Computed values

Compound & Symmetry & System & Method & Remark & Theoretical band gap [eV] \\
\hline
BSe & R-3m & - & GW (G₀W₀@r2SCAN) & doubtful: the cell may not be fully relaxed & 2.85 \\
ordered Ga0.5Al0.5Sb & P3m1 & +1% [0001] uniaxial strain & DFT-HSE06 & - & 0.80 \\